First-principles data

r2SCAN run on ordered LiBr0.5I0.5 in #123 finished: energy of formation = -1.65 eV/atom
PBEsol run on HfZr2Pt4Bi4 in #121 finished: energy of formation = -0.66 eV/atom
RPA@r2SCAN run on germania (GeO2) in #225 finished: energy of formation = -1.10 eV/atom; vs experiment: GeO2 (phase not stated): formation enthalpy -580 kJ/mol, or -2.004 eV/atom (298 K)
r2SCAN run on MgAg2GeSe4 in #121 finished: energy of formation = -0.53 eV/atom